GaAlSbAs [R3m], Mg_i by a hydrogen-like model (on r2SCAN's band mass) (remark: a hydrogen-like estimate) -> EC − ED 0.01 eV, depth of the defect's deepest level from the nearer band edge 0.04 eV
scheelite ErVO4, Cu_i by r2SCAN, against HSE06's band edges (remark: 4f levels left out) -> EC − ED 0.86 eV, depth of the defect's deepest level from the nearer band edge 1.95 eV